Computed values

SrMg₂BiSb (Cmcm, #63) was studied in DFT (PBEsol) (remark: doubtful: the cell and its end members may not have kept one structure), where its energy of mixing from SrMg2Bi2 and SrMg2Sb2 in the I4/mmm structure equals 1.193 meV/atom.